HSE06 on r²SCAN geometries predicts that an additional yttrium atom in an amorphous Si-rich SiN:H matrix with 13 atomic percent hydrogen (E$_F$ at midgap) (remark: not checked against measurements; the glass is a bond-switching model) has an energetically favored charge state of 1 e.

r²SCAN gives NbN (niobium(III) nitride) (No. 225) (uniaxial strain ⊥ (110), zero transverse strain) (remark: in r2SCAN the structure is unstable, or nearly so, even before it's strained) a relative change in volume ΔV/V$_0$ under 18% tensile strain of 18.0 %, a relative change in volume ΔV/V$_0$ under 21% tensile strain of 21.0 %, a relative change in volume ΔV/V$_0$ under 24% tensile strain of 24.0 %, a relative change in volume ΔV/V$_0$ under 27% tensile strain of 27.0 %, a relative change in volume ΔV/V$_0$ under 30% tensile strain of 30.0 % and a relative change in volume ΔV/V$_0$ under 33% tensile strain of 33.0 %.

r²SCAN+rVV10//rev-vdW-DF2 predicts that AlI$_3$ adsorbed on the CH$_2$CHCH$_2$-precovered (2.9 nm⁻²), Al/Ir-terminated IrAl(110) surface (surface cell area 1.02 nm²) (remark: the same calculation in rev-vdW-DF2 missed its lab check on clean surfaces; it may split as it lands) has a weakening of adsorption relative to the clean surface (positive if weaker) of 0.66 eV.

r²SCAN ΔSCF on r²SCAN+rVV10 geometries gives a Cl atom (bonded to 3 Rh of the surface) of the adsorbed product of the step TaCl5 → TaCl4* + Cl* on Rh(111) (clean surface) (adsorbate coverage of 1.01 per nm²) (remark: not checked against measurements; the product may have lower forms) a ΔE$_B$(Cl 2p3/2) + Φ(adsorbate-free surface), relative to the average over 5 Cl bonded to Ta in gaseous TaCl$_5$ of -2.31 eV, an initial-state part of the Cl 2p3/2 shift (relative to Cl bonded to Ta in gaseous TaCl5, a mean over 5 such atoms, after adding the adsorbate-free surface's work function) of 0.60 eV and a final-state (screening) part of the Cl 2p3/2 shift (relative to Cl bonded to Ta in gaseous TaCl5, a mean over 5 such atoms, after adding the adsorbate-free surface's work function) of -2.91 eV.

r²SCAN gives GaSb (F-43m) with Sn on 3.12% of the Sb sites (5.5×10²⁰ cm⁻³) (periodic array of neutral dopants, at the undoped r2SCAN+rVV10 lattice, no spin-orbit coupling) (remark: not checked against measurements) a VBM shift upon doping, with host-core alignment of 0.093 eV, a valence-band-edge spectral weight after doping of 97 %, a Sn character of the VBM of 3.7 %, an E$_C$(doped) − E$_C$(undoped) with the host cores aligned of 0.071 eV, a fraction of spectral weight preserved at the conduction band edge of 99 % and a Sn contribution to the conduction band minimum of 0.7 %.

r²SCAN ΔSCF gives the nearest metal to an H on metal at an O vacancy holding one H (charge -1; with two electrons trapped on metals) in amorphous In-Ga-Zn oxide (In:Ga:Zn = 4:1:1) (remark: not checked against measurements; a learned potential made the glass; without the cell's charged background, about 0.2 eV higher per unit of positive charge; most sites may ionize in a larger cell; some sites include a lasting rearrangement of the glass; most sites are probably less stable than at charge +1) a mean shift in Zn 2p core-electron binding energy (ΔCEBE) across 6 sites where the atom is zinc, measured from that element's average in the defect-free film of -0.07 eV, a Zn 2p BE shift vs. the defect-free film's Zn mean (lowest of 6 Zn sites) of -0.36 eV and a Zn 2p core-level binding energy shift relative to the Zn average in the defect-free film (maximum over 6 sites where the atom is Zn) of 0.53 eV.

LAK on r²SCAN geometries gives an O atom (bonded to 4 In; to 3 In without the defect; 2.73 Å from the defect) at an O vacancy holding two H (charge +2; as one H on metal and a hydroxyl; the missing O was bonded to 3 In; nearest metals In at 2.0 Å, In at 2.1 Å, In at 2.3 Å, Zn at 3.4 Å and In at 3.6 Å) in a-In-Zn-O (cation ratio In:Zn = 5:1) (remark: such values missed their lab check; a learned potential made the glass; the sign means little, as η is near 1) a ¹⁷O quadrupolar coupling constant C_Q of -2.14 MHz.

binary-encounter-Bethe (BEB) theory on G0W0 levels//ωB97X-D3(BJ) predicts that gaseous tBuF (name: tert-butyl fluoride) (remark: not checked against measurements) has an electron energy at the peak of the ionisation cross section of 82 eV.

LAK with a full core hole on r²SCAN geometries gives an O atom (neighbours Ga at 1.92 Å (which has 4 O), In at 2.15 Å (5 O), In at 2.25 Å (6 O), In at 2.34 Å (6 O); 3.96 Å from the defect) at an O vacancy (charge +2; the missing O was bonded to 1 In and 2 Ga; nearest metals Ga at 2.1 Å, In at 2.3 Å, Ga at 2.4 Å, Ga at 3.0 Å and In at 3.5 Å) in a-In-Ga-O (cation ratio In:Ga = 1:1) (1 eV line broadening, absolute energy scale set by the measured peak of ZnO) (remark: such values missed their lab check; a learned potential made the glass) a rising-edge energy at 0.25 Mb in the O K-edge absorption spectrum of 531.82 eV, an intensity-weighted mean energy of the O K-edge absorption (528–548 eV) of 538.07 eV, a photon energy of the 1st of 3 absorption maxima at the oxygen K edge of 534.2 eV, an energy position of oxygen K-edge XANES peak 2 of 3 of 535.7 eV and an O K-edge XANES peak position (peak 3 of 3) of 537.8 eV.

r²SCAN+rVV10 gives a shorted FeCAP made of (001)-oriented Pca21 ZrO$_2$ and W(110) electrodes (8 cation planes thick, bcc W strained to fit the film, abrupt single-domain model, polarization counted from cubic fluorite, polarized from bottom to top, with one O moved from the film's outermost layer into the electrode at the top interface, one per 80 Å², neutral cell) (remark: not checked against measurements) a net electrons gained by the bottom electrode's host atoms from the defect (QTAIM) of 0.00, a defect-to-top-electrode electron transfer (Bader, electrode atoms only) of -0.45, a Bader atomic charge of the relocated O of -1.17 e and a depth of the moved O beyond the electrode's interfacial metal plane of 1.18 Å.

B2GP-PLYP-D3(BJ)//ωB97X-D3(BJ) gives gaseous Co(OAc)3 (name: tris(acetato)cobalt) (remark: not checked against measurements; spin-contaminated) a VIE of 9.20 eV and an AIE of 8.83 eV.

optB88-vdW on rev-vdW-DF2 geometries gives an ordered monolayer of the carboxylic acid C8H8O2 (R-COOH → RCOO* + H*, R = benzyl, H* on a surface anion) on uncoated rutile-phase TiO$_2$(110) (remark: this kind of calculation missed its lab check; sensitive to the slab's thickness; at one density or more, not every molecule is bonded to the surface; at one density or more, protons moved, so the layer isn't quite the equation's product) a packing density with the lowest energy per molecule among 2.61, 3.49 and 5.23 of 2.61 molecules/nm².

ωB97M-V//r²SCAN+rVV10 gives the reaction Sn(NH2)* + F* + NH3(g) → Sn(NH2)2* + HF(g) at a top Sn atom (originally bonded to 6 F) on SnF$_4$ (001) surface (1.65 nm² surface cell) (remark: not checked against measurements) a reaction energy for uptake of the ligand of 0.09 eV.

HSE06 predicts that an O vacancy whose neighbors include 2 N in place of 2 O, near the interface of a-Al$_2$O$_3$ on a-SiO$_2$ (1.2 Å into the a-Al$_2$O$_3$ from interface 1) (remark: one site in one model; includes a wider rearrangement of the stack; an unsure charge correction; this method missed its lab check) has a 0/-1 CTL referenced to the VBM of amorphous Al$_2$O$_3$ of 3.80 eV and a -1/-2 CTL referenced to the VBM of amorphous Al$_2$O$_3$ of 4.29 eV.

r²SCAN ΔSCF on r²SCAN+rVV10 geometries gives a Cl atom (in AlCl; bonded to Al; accepting an H bond from O) of the adsorbed product of the step O-H* + O-AlMeCl* → (O)2AlCl* + CH4 (earlier: AlMe2Cl monomer binds at O-H and loses Me as CH4) on amorphous InGaZnO4 with 6.9 OH per nm² (coverage 0.86 per nm²) (remark: its lab check passed, but had no case like this; one small patch, and a learned potential made the glass; the surface is metastable, as it has a lower form; the product may have lower forms) a binding energy E$_b$ of the chlorine 2p3/2 level with respect to the vacuum level of the surface without adsorbates (calibrated to one measured line) of 203.39 eV.

HSE06 ΔSCF on HSE06+D3(BJ) geometries predicts that an S atom (bonded to 1 O at 1.51 Å and 3 Mo at 2.36 to 2.40 Å; 1.5 Å from the defect's centre; 1.4 Å into the monolayer MoS2 from the interface) at an O dangling bond (backed by two Al) (charge +1; 0.1 Å into the amorphous Al2O3 from the interface) in a stack of amorphous Al$_2$O$_3$ on single-layer MoS$_2$ (remark: atoms' shifts narrowly missed their lab check; one small model of the interface; includes a wider rearrangement of the stack; atoms move off their sites; the defect has rebonded away from its first site) has a S 2p CLS referenced to the mean line inside the monolayer MoS$_2$ without the defect of 2.87 eV.

harmonic transition-state theory on r²SCAN+rVV10//rev-vdW-DF2 predicts that Si$_3$H$_8$* → SiH$_3$SiHSiH$_3$* + H* on Cl-precovered, Si-terminated CoSi$_2$(111) (9.0 Cl/nm²) (surface cell area 1.12 nm²) (remark: the same calculation in rev-vdW-DF2 missed its lab check on clean surfaces' barriers; the surface itself rearranges; the layer rearranges into a higher form than its reference, and a lower one may exist; may include a further rebuilding of the surface) has a lg(k$_{fwd}$/s⁻¹) at 200 °C of -13.1, a lg(k$_{fwd}$/s⁻¹) at 300 °C of -8.9, a lg(k$_{fwd}$/s⁻¹) at 400 °C of -5.9, a log10 of the reverse rate coefficient in s⁻¹ per surface site at 300 °C, for unit coverages of the reacting species of -0.2 and a decadic logarithm of the reactive sticking coefficient at 300 °C in the absence of blocking by the layer of -22.3.

r²SCAN gives the Ca-P pair ($\mathrm{Ca_{Ga}}$–$\mathrm{P_{N}}$) in GaN (gallium mononitride) (charge +1, atom: Ga with 3 N at 1.86 to 2.09 Å and 1 P at 2.16 Å, 2.2 Å from the defect) a ground-state partial charge on gallium from Bader analysis of 1.38 e and a Δq$_{Bader}$(Ga) relative to the pristine bulk of -0.23 e.

r²SCAN+rVV10 predicts that rutile-type TiO$_2$ with 1 Lu and 1 Ta substituted on the Ti sublattice per 16-formula-unit cell (lowest-energy arrangement identified, zero stress, space group Cm (No. 8), axes of the ideal rutile cell with a ≤ b) (remark: not checked against measurements; the rutile cell can't hold a distortion that may lower it; functionals disagree on how polar it is; undoped rutile TiO2 comes out much too soft; includes local shifts around the defects) has a polar displacement parallel to a averaged over titanium sites of 0.006 Å, a mean polar off-centring of titanium along the b axis of 0.006 Å and an average polar shift of Ti in the c direction of 0.033 Å.

r²SCAN gives a Ga atom (bonded to 5 O; 3.22 Å from the defect) at interstitial H (charge -1; as a hydroxyl; nearest metals Ga at 2.5 Å, In at 2.7 Å, Ga at 2.9 Å, In at 2.9 Å and Ga at 3.1 Å) in amorphous oxide with a metal composition of In:Ga:Zn = 2:3:1 (remark: such values missed their lab check; a learned potential made the glass; metals trap two of the electrons, and in HSE06 such forms are almost never as stable as charge +1) a ⁷¹Ga quadrupolar coupling constant C_Q of 13.7 MHz and an electric-field-gradient (EFG) asymmetry η of 0.87.

PBE0-D3(BJ) on r²SCAN+rVV10 geometries predicts that the reaction Y-O + NH3 → Y-NH2 + H-O of one molecule with one Y-O bond in vitreous Y$_2$O$_3$ (one representative scissile bond (2.16 Å), attacked Y centre bound to 6 O, leaving-group O bound to 4 Y at 87°, 100° and 105° to the scissile bond) (remark: barely checked against measurements; a learned potential made the glass; other bonds change too; probably about 0.2 eV too low, to judge by coupled cluster on molecules; the search is unsure in glasses with a metal; next to no barrier is left with zero-point energy; the attacked bond doesn't fully break) has a barrier to reaction from the molecule's energetically most favourable state beside the bond of 0.07 eV.

RPBE//r²SCAN+rVV10 predicts that the reaction Hf(acac)* + F* + Sn(acac)2(g) → Hf(acac)2* + SnF(acac)(g) at a top Hf atom (originally bonded to 6 F; already out on the surface, 6.3 Å from its lattice site) on fluorinated monoclinic HfO2(-111), with 18.3 F per nm² (in a rebuilt form of the surface, 1.31 nm² cell) (remark: not checked against measurements; the surface has many rebuilt forms, and lower ones may exist; the surface is metastable, as it has a lower form) has a reaction energy for uptake of the ligand of -0.30 eV.

RPBE on rescaled r²SCAN geometries gives an unsupported (111) film with a thickness of 1.12 nm, made of RuAl (ruthenium monoaluminide) (No. 221) (13-atomic-layer slab, Al termination on both surfaces, ordered O overlayer adsorbed on the upper one at a coverage of 6.5 atoms/nm²) (remark: this method missed its lab check on elements' work functions) an average work function of the top and bottom surfaces of 4.99 eV.

PBEsol on HSE06 geometries predicts that the Ti-Zr pair ($\mathrm{Ti_{Al}}$–$\mathrm{Zr_{Al}}$) in AlN (aluminium nitride) (charge 0, spin 1, about Cs symmetry, nucleus: Al with 4 N at 1.88 to 1.92 Å, 3.0 Å from the atom with the most spin) (remark: the ground state is unsure; the isotropic part lacks core polarization) has an isotropic component of the aluminum-27 hyperfine interaction of 8.74 MHz and an axial part b of the aluminum-27 hyperfine interaction (A∥ = A$_{iso}$ + 2b) of 0.40 MHz.